Simulation summary

homogeneous gas reaction B(CH3)3 + OH → B(CH2)(CH3)2 + H2O (abstraction route)
functional: transition-state theory with Eckart tunneling on PBE0-D3(BJ)//ωB97X-D3(BJ)
log10 of the bimolecular rate constant in cm³/(molecule·s) at 100 °C (high-pressure limit): -10.7
log10 of the bimolecular rate constant in cm³/(molecule·s) at 200 °C (high-pressure limit): -11.0
log10 of the bimolecular rate constant in cm³/(molecule·s) at 300 °C (high-pressure limit): -11.1
log10 of the bimolecular rate constant in cm³/(molecule·s) at 400 °C (high-pressure limit): -11.2